Calculated properties

With ωB97X-D3(BJ), we obtain for the gas-phase reaction CoCp(CO) + C6H5OH → CoH(OC6H5)Cp(CO) (second reactant: a molecular model of a phenolic hydroxyl; surface modeled: an oxidised carbon mask, or a resist) a standard entropy of activation at 298 K (p° = 1 bar) on the triplet surface with respect to infinitely separated reactants of -170.2 J/(mol K) and a ZPE correction to ΔH‡ (triplet surface, relative to separated reactants) of -12.6 kJ mol⁻¹.